Q: What does r2SCAN+rVV10 give for a free-standing (11-20) film of 8 cation layers cut from hexagonal (P-3m1) La2O3 (hkl in the 3.9 × 3.9 × 6.1 Å cell setting, 2 HF/41 Å² adsorbed on each face) (remark: not checked against measurements; sensitive to the arrangement of H)?
A: The magnitude of the difference between its faces' vacuum levels is 0.01 eV and the change in ionisation energy from the bare film (from the bulk band edge, mean of both faces) is 0.80 eV.

Q: What does rev-vdW-DF2 give for the loss of one O atom from adsorbed CCHCHO to the Pt(111) surface, leaving CHCHC* and O* (remark: this method missed its lab check)?
A: The activation barrier from the adsorbed reactant is 2.01 eV.

Q: What does DD-PBE0 give for a single Cl-for-O substitution in an amorphous oxide with cation composition In:Ga:Zn = 2:1:1 (O site, original bond lengths 1.94 Å (Zn) and 2.12, 2.14, 2.19 Å (In)) (remark: a learned potential made the glass; not checked against measurements; one site in one model; includes a lasting rearrangement of the glass)?
A: The Fermi level, counted upwards from the conduction band minimum, at which the ion takes two electrons and parts into a neutral O vacancy and a distant ion (charge +1) is 0.26 eV.

Task: estimate the RPBE-D3//r2SCAN+rVV10 result for W(CO)6 on GaN(0001), top Ga atoms three-quarters NH2-terminated and one-quarter NH3-terminated (non-dissociative adsorption, θ = 0.95 nm⁻²) (remark: not checked against measurements; the slab has an unscreened polarization field).
Answer: adsorption energy (negative if bound) -0.43 eV

Task: estimate the PBEsol on r2SCAN geometries result for dissolved Cr in MoSi2 (I4/mmm, tetragonal) (rich limits from the elemental reference phases or the onset of spontaneous vacancy formation, neglecting secondary compound phases) (remark: the same calculation in r2SCAN missed its lab check; may not be converged with the cell's size; this route is in doubt).
Answer: equilibrium activation energy of diffusion by Mo vacancies, from its most stable site (Mo-rich) 10.04 eV and equilibrium activation energy of diffusion by Mo vacancies, from its most stable site (Si-rich) 8.24 eV

Q: What does harmonic transition-state theory on RPBE//rev-vdW-DF2 give for the reaction Al(C2H5)(EtCp)* → Al(EtCp)* + C2H5* on Al-terminated NiAl(100) (remark: an adsorbate's ring lies on the surface, and has nearly left its metal; the saddle is mainly another motion than the bond's breaking)?
A: The log10 of the forward rate constant in s⁻¹ (200 °C) is 3.2, the log10 of the forward rate constant in s⁻¹ (300 °C) is 4.7, the log10 of the forward rate constant in s⁻¹ (400 °C) is 5.8 and the log10 of the backward rate constant in s⁻¹ (300 °C, per site at unit coverages) is 2.8.

Task: estimate the DFT-HSE06 result for a Si dangling bond (backed by three Si, a model of the Pb1 centre) near the interface of SiO2 layer on Si(001) (0.6 Å into the Si from interface 2, total charge 0, reaction: Si-H + H2S → Si-SH + H2) (remark: one path at one site in one model; the reactants have a lower arrangement; not checked against measurements).
Answer: forward barrier 1.47 eV and reaction energy (final less initial state) -0.44 eV

Task: estimate the LAK on r2SCAN geometries result for a Ga atom (bonded to 4 O; 3.76 Å from the defect) at an O vacancy holding one H (charge +1; as H on metal; the missing O was bonded to 1 Ga and 3 Zn; nearest metals Ga at 1.8 Å, Zn at 2.1 Å, Zn at 2.6 Å, Zn at 2.8 Å and Ga at 3.2 Å) in amorphous Ga-Zn oxide (Ga:Zn = 1:5) (remark: such values missed their lab check; a learned potential made the glass; the sign means little, as η is near 1).
Answer: quadrupole coupling C_Q of ⁷¹Ga 9.1 MHz

Task: estimate the DFT-r2SCAN result for interstitial I (I_{i}) diffusion in IrSi (Pnma, orthorhombic) (at rest I takes a site of Si and pushes that atom out, at the highest saddle for diffusion within the (100) plane, I next to 2 Ir and 5 Si, host Ir/Si displaced off the lattice sites).
Answer: Bader charge of I 0.05 e and Bader volume of I 20.1 Å³

Q: What does optB88-vdW on rev-vdW-DF2 geometries give for an ordered monolayer of the carboxylic acid C13H23F3O2 (R-COOH → RCOO* + H*, R = 12,12,12-trifluorododecyl, H* on a surface anion) on pristine anatase TiO2(101) (coverage 3.45 molecules nm⁻², 2 per surface cell) (remark: this kind of calculation missed its lab check; such changes were mostly too negative)?
A: The change in work function on coating (the step in the vacuum level, with no band bending) is -0.35 eV.

Task: estimate the PBE0-D3(BJ)/SMD//B3LYP-D4 with no outer waters result for the aqueous conversion of [Al(C2H4NO2)3] (octahedral, singlet, ligand bound by 3 amine N and 3 carboxyl O) to [Al(C2H4NO2)2(C2H5NO2)(OH)] (octahedral, singlet, ligand bound by 2 amine N and 3 carboxyl O, protonated at amine N) (balanced by liquid water; ligand, in any protonation state: glycinate) (remark: not checked against measurements).
Answer: standard Gibbs energy change at 25 °C 26.6 kJ/mol

Q: What does DD-PBE0 on HSE06 geometries give for Hf on Si's site next to interstitial Cu in α-quartz SiO2 (P3221) (charge +2, spin 1/2, about C1 symmetry, nucleus: O with 1 Si at 1.65 Å, 1 Hf at 2.00 Å and 1 Cu at 2.08 Å, 2.08 Å from the atom with the most spin)?
A: The isotropic ¹⁷O hyperfine coupling a is -31.0 MHz, the axial ¹⁷O hyperfine coupling b (A∥ = a + 2b) is -7.84 MHz, the quadrupole coupling eQVzz/h of ¹⁷O is 3.47 MHz and the net spin on the atom (in its Voronoi cell) is 0.038 electrons.

Q: What does DFT-r2SCAN give for an O atom (bonded to 3 In and 1 Ga; 2.97 Å from the defect) at an O vacancy with one H 4.4 Å away (charge -1; as H on metal; the missing O was bonded to 3 In; the metals nearest to the vacant site are In at 1.5 Å, In at 2.2 Å, Ga at 2.5 Å, In at 2.7 Å and In at 3.5 Å) in amorphous mixed oxide of indium, gallium and zinc in the atomic proportions 3:1:2 (remark: such values missed their lab check; a learned potential made the glass; it may ionize in a larger cell; metals trap two of the electrons, and in HSE06 such forms are almost never as stable as charge +1; includes a lasting rearrangement of the glass)?
A: The quadrupole coupling C_Q of ¹⁷O is 2.63 MHz and the field-gradient asymmetry η is 0.33.

Q: What does DFT-r2SCAN give for diffusion of the pair of substitutional C and a vacancy on Si sites along the coincidence interface of C54 TiSi2(001) with Si-terminated 3C-SiC(111) (3:7 surface cell match, 10.7° rotation, SiC strained by 1.6% and 1%, a < b < c setting) (remark: this method missed its lab check; an idealized interface)?
A: The migration barrier (along [110]) is 2.35 eV, the migration barrier (in the plane, perpendicular to [110]) is 2.35 eV, the migration barrier in the easiest direction minus the bulk's is 1.01 eV and the migration barrier in the easiest direction minus the bulk's, plus the segregation energy is -2.15 eV.

Task: estimate the G0W0@r2SCAN + r2SCAN relaxation energies result for the Sn_{P} defect in Al3InP4 (P-43m, cubic) (chemically ordered alloy) (remark: the host's gap may be too narrow; not converged with the cell's size; not checked against measurements).
Answer: transition level above valence band (+1/0) 0.68 eV and transition level above valence band (0/-1) 1.19 eV

Q: What does DFT-HSE06 give for the Al_{i} defect in alpha-Al2O3 (R-3c, rhombohedral) (total magnetic moment 0 μB for q = +1 and 1 μB for q = 0, metastable configuration at q = +1)?
A: The mass-weighted displacement ΔQ between the charge states (+1/0) is 2.80 amu^½ Å and the largest displacement of an atom between the charge states (+1/0) is 0.43 Å.

Q: What does r2SCAN on r2SCAN+rVV10 geometries give for an O atom (in C5HF6O2; bonded to C, and to Sn of the surface; one of 2 alike) of reacted hexafluoroacetylacetone (enol) (split into C5HF6O2 (on Sn) and H (on O)) on clean rutile SnO2(110) surface (surface coverage 0.78 nm⁻²) (remark: other products may be lower)?
A: The Bader charge of O (ground state) is -1.22 e, the Bader charge of O (with the core hole, counting its charge) is -0.73 e and the adsorbate's gain of Bader electrons with the core hole (which overstates the charge transfer) is 0.26.

Task: estimate the HSE06-D3(BJ)//r2SCAN+rVV10 result for the reaction O-H* + SnMe(NMe2)3 → O-SnMe(NMe2)2* + HNMe2 (first ligand exchange) on OH-covered a-InGaZnO4 with 6.9 OH sites per nm² (1.16 nm² supercell) (remark: r2SCAN+rVV10 missed its lab check on barriers; no saddle was found; one patch of a glass that a learned potential made; the barrier from the intact adsorbed state is unknown).
Answer: overall barrier (largest rise from any state to a later one, desorption included) 0.80 eV

Q: What does DFT-r2SCAN give for the V_{N}–Ti_{Si} pair in beta-Si3N4 (3-fold Si-coordinated N site, mean distance 1.73 Å, total magnetic moment 1 μB for q = 0 and 0 μB for q = -1) (remark: such values missed their lab check)?
A: The emission width at 0 K (electron capture at charge 0) is 0.55 eV and the emission width at 0 K (hole capture at charge -1) is 0.54 eV.

Q: What does HISS give for the H_{i}–W_{Hf} pair in baddeleyite-type HfO2 (total magnetization (μB): 1 for q = 0, 2 for q = -1) (remark: the host also self-traps holes; such values missed their lab check)?
A: The emission width at 0 K (hole capture at charge -1) is 0.54 eV.

Task: estimate the optB86b-vdW on r2SCAN geometries result for vacancy-mediated migration of Pd in MoC (P-6m2, hexagonal) (substituting for C, as a complex with a vacant C site) (remark: not checked against measurements; an upper bound; activation energies built on it missed their lab check).
Answer: migration barrier (within the (001) plane) 2.83 eV, upper bound on the migration barrier (in all three dimensions) 4.44 eV and top of the highest hop in which the guest moves (above the lowest guest-vacancy pair) 1.43 eV

Q: What does HSE06 on r2SCAN geometries give for a Zn atom (bonded to 4 O at 1.93 to 2.00 Å) in non-crystalline In-Zn oxide of metal composition In:Zn = 1:5 (melt-quench model no. 5, without defects) (remark: such values missed their lab check; a learned potential made the glass)?
A: The quadrupole coupling C_Q of ⁶⁷Zn is -17.0 MHz.

Task: estimate the HSE06-D3(BJ)//r2SCAN+rVV10 result for the etch step (*Si)2(*SiH)Si(NH2) + HBr(g) → (*Si)2(*SiH)SiBr + NH3(g) (HBr replacing NH2) on Si(100)-2×1 with each dimer capped by one NH2 and one H and all NH2 aligned along one side of the row (1.18 nm² surface cell) (remark: not checked against measurements).
Answer: reaction energy (from the separated reactants to the separated products) -0.88 eV, reaction energy (from the separated reactants to the adsorbed products, before desorption) -1.12 eV and desorption energy of the gaseous product 0.24 eV

Q: What does r2SCAN ΔSCF give for a Ga atom (neighbours O at 1.81, 1.82 and 1.83 Å; H at 1.68 Å; nearest metal Ga at 2.96 Å; 1.68 Å from the defect) at an O vacancy holding one H (charge +1; as H on metal; the missing O was bonded to 3 Ga; nearest metals Ga at 1.9 Å, Ga at 1.9 Å, Ga at 2.2 Å, Ga at 3.2 Å and Ga at 3.4 Å) in amorphous Ga2O3 (remark: not checked against measurements; a learned potential made the glass; without the cell's charged background, about 0.2 eV higher per unit of positive charge)?
A: The core-level Ga 2p binding-energy shift (relative to its element's mean in the defect-free film) is 0.18 eV.

Q: What does HISS + transition-state theory with r2SCAN prefactors give for an O vacancy occupied by a single H atom in amorphous In-Ga-Mg-O (In:Ga:Mg = 1:1:1) (site-averaged value) (remark: a learned potential made the glass; not checked against measurements)?
A: The log10 of the lowest-barrier hop's rate per second (charge +1, H moves among the metals, at 100 °C) is -11.1, the log10 of the lowest-barrier hop's rate per second (charge +1, H moves among the metals, at 250 °C) is -4.1 and the log10 of the lowest-barrier hop's rate per second (charge +1, H moves among the metals, at 400 °C) is -0.1.

Task: estimate the r2SCAN on HSE06 geometries result for the Hg_{In} defect in bixbyite In2O3 (Ia-3, cubic) (charge 0, spin 1/2, on the In site with 6 O at a mean 2.19 Å, about C2 symmetry, nucleus: In with 6 O at 2.12 to 2.23 Å, 2.23 Å from the atom with the most spin, mean of 2 alike) (remark: the isotropic part lacks core polarization).
Answer: isotropic ¹¹⁵In hyperfine coupling a -60.9 MHz and axial ¹¹⁵In hyperfine coupling b (A∥ = a + 2b) -0.59 MHz

Task: estimate the RPBE on r2SCAN geometries result for the Be_{Ti} defect in TiC (Fm-3m, cubic) (remark: not checked against measurements).
Answer: solution energy (against bulk Be and bulk Ti) 4.63 eV

Task: estimate the DD-r2SCAN result for Tc on Zn's site in wurtzite ZnO (P63mc) (in its lowest form at each charge) (remark: not checked against measurements).
Answer: relaxation volume (charge +3, Fermi level at the valence band top) 16.2 Å³, relaxation volume (charge +3, Fermi level at the conduction band bottom) 23.6 Å³, slope of the formation energy with tensile biaxial strain in the (001) plane (charge +3, Fermi level at the valence band top) -261 meV/% and slope of the formation energy with tensile strain under uniaxial stress along [100] (charge +3, Fermi level at the valence band top) -71 meV/%

Task: estimate the DFT-r2SCAN result for the V_{Al}–Te_{As} pair in zinc-blende AlAs (net charge -2 e).
Answer: Bader charge of As (mean over 3 atoms 2.8 Å from the defect's centre) -1.81 e, Bader charge of Al (mean over 3 atoms 3.2 Å from the defect's centre) 1.97 e, Bader charge of Al (mean over 6 atoms 4.1 Å from the defect's centre) 1.97 e and Bader charge of Al (mean over 3 atoms 4.9 Å from the defect's centre) 1.97 e

Q: What does DFT-PBEsol give for C at the coincidence interface of Mo(110) with O-terminated α-quartz SiO2(0001) (one solute atom per 1.19 nm², matched at 17:6 surface cells, rotated by 4.7°, SiO2 strained by -0.9% and -4.3%) (remark: the same calculation in r2SCAN missed its lab check; an idealized interface, with no sites tried inside the SiO2; the partner has distorted; the conductor would break within itself first; the fracture surfaces are metastable; the bare oxygen-rich face may have a lower form)?
A: The Rice-Wang change in the work of separation per solute atom (negative if embrittling) (solute on the Mo fracture surface) is -0.37 eV.

Q: What does DFT-HSE06 give for the Ti_{Hf}–Si_{Hf} pair in hafnon (HfSiO4) (charge-state-specific ground-state geometry) (remark: the supercell may bias an open shell's anisotropy; it may have changed its form; not checked against measurements)?
A: The transition level above the valence band top at a hydrostatic volume change of -1.5% (0/-1) is 3.751 eV and the transition level above the valence band top at -2% biaxial strain in the (001) plane (0/-1) is 3.914 eV.

Q: What does r2SCAN+rVV10 give for an isolated Ga adatom on Ru(10-10) (remark: this method missed its lab check on barriers; the program warned about an electronic state; the slab's magnetism may be an artefact)?
A: The hopping diffusion barrier in the easiest direction is 0.412 eV.